The band of the O-H stretch of hydrogen-bonded OH bonded to Si (the higher in wavenumber of 2 such; one mode per cell) at the reacting site before the step O-H* + SiMe3(NC4H8) → O-SiMe2(NC4H8)* + CH4 on OH-terminated amorphous SiO2 (4.1 OH nm⁻²) (1.5 nm² cell) was studied in rev-vdW-DF2 (remark: not checked against measurements; one small patch, and a learned potential made the glass), where its absolute IR intensity A per cell (E-field perpendicular to the surface) equals 0.0 km/mol.